Computed values

Formula, Symmetry, Functional, Result
monoclinic Co4Cu3CsGe2O12, "C2/m, #12", r2SCAN+U, average volume per atom 12.2 Å³/atom
LiInSe, R-3m, r2SCAN+rVV10, formation enthalpy -0.86 eV per atom